Simulation summary

When tetragonal P42/nmc HfO$_{2}$ with Sr and W substituting 6.25% and 6.25% of the cations, respectively (unstressed, disorder represented by a single Hf$_{28}$Sr$_{2}$W$_{2}$O$_{64}$ quasirandom cell) is calculated with r2SCAN+rVV10 (remark: this method missed its lab check; the tetragonal cell is distorted, and is tetragonal only on average), the relative energy (polar Pca2_1 phase = 0) is 5.2 meV per formula unit.